Calculated properties

fluorinated m-HfO₂(-111) with 18.3 F/nm², reaction HfCl2* + F* + SiCl4(g) → HfCl3* + SiFCl3(g) at a top Hf atom (originally bonded to 6 F; already out on the surface, 6.3 Å from its lattice site), in a rebuilt form of the surface, 1.31 nm² cell | HSE06-D3(BJ)//r2SCAN+rVV10 (remark: not checked against measurements; the surface has many rebuilt forms, and lower ones may exist; the surface is metastable, as it has a lower form) | reaction energy of the ligand's uptake -0.29 eV
β-ZrF₄(100) with one added ZrF₄ unit, reaction Zr(CF3COO)3* + F* + CF3COOH(g) → Zr(CF3COO)4* + HF(g) at the added Zr atom (originally bonded to 6 F), 1.54 nm² cell | rev-vdW-DF2//r2SCAN+rVV10 (remark: not checked against measurements; a state may be metastable) | reaction energy of the ligand's uptake 0.27 eV
amorphous-phase GaF₃, reaction Ga(C2H5)* + F* + C2H6(g) → Ga(C2H5)2* + HF(g) at a top Ga atom (originally bonded to 5 F), 1.39 nm² cell | ωB97M-V//r2SCAN+rVV10 (remark: not checked against measurements; a state may be metastable; one site of one small amorphous model) | reaction energy of the ligand's uptake 1.79 eV
fivefold-coordinated site on FeF₃(01-12), reaction FeCl2* + F* + SiCl4(g) → FeCl3* + SiFCl3(g) at a top Fe atom (originally bonded to 5 F), 1.33 nm² cell | ωB97M-V//r2SCAN+rVV10 (remark: not checked against measurements; a state may be metastable) | reaction energy of the ligand's uptake 0.68 eV